Simulation summary

Q: What does HSE06-D3(BJ)//r²SCAN+rVV10 with a ωB97M-V cluster correction give for the etch step (*Si)SiBr3 → *SiBr + SiBr2(g) (SiBr2 leaving; once the site has reacted with 2 HBr) on H-terminated Si(100)-(2×1) (one H per dimer atom) (computational cell spanning 1.18 nm² in the surface plane) (remark: r2SCAN+rVV10 missed its lab check on barriers; may include the relief of strain in an etched pit; the saddle may be that of another motion)?
A: The reverse barrier (from the adsorbed products) is 0.12 eV.

Q: What does RPBE//r²SCAN+rVV10 give for the reaction O-Hf(C5H5)(NMe2)2* + iPrOH → O-Hf(C5H5)(NMe2)(OiPr)* + HNMe2 (co-reactant's ligand exchange; following O-H* + HfCp(NMe2)3 → O-Hf(C5H5)(NMe2)2* + HNMe2; the grafted Hf is bonded to one O of the surface) on alpha-cristobalite SiO2 (101) surface, single silanol coverage 4.9 /nm² (cell cross-section 1.63 nm² parallel to the surface) (remark: r2SCAN+rVV10 missed its lab check on barriers; a higher saddle may lie on the way; a lower path may exist; other bonds change too)?
A: The reverse barrier (from the adsorbed products) is 1.01 eV.